First-principles data

- uncovered Mo(110) vs. NH2/NH-terminated amorphous Si3N4 (4.3 and 4.3 per nm² respectively), initial uptake of MoCl5 after the inhibitor bis(dimethylamino)dimethylsilane (100 Pa; a full layer wherever it stays), at 10 Pa precursor: transition-state theory on rev-vdW-DF2//r2SCAN+rVV10 (no better than guessing on published processes) (remark: this method missed its lab check on sticking probabilities; first steps on ideal surfaces, not a film's selectivity; one patch of a glass that a learned potential made; the slab has a lower form; this approach missed its lab check on selectivity; uptake on Mo(110) is rough; uptake on Si3N4 may be too high) log10 of the uptake rate on Mo(110) over that on Si3N4 (250 °C) 0.0, log10 of the uptake rate on Mo(110) over that on Si3N4 (400 °C) 0.5